Simulation summary

- rhombohedral intermetallic Cs4Au7Sn2 (R-3m): r²SCAN density 8.67 g/cm³, energy above competing phases -45 meV/atom, cohesive energy 2.96 eV/atom, states at Fermi level 0.23 per eV per atom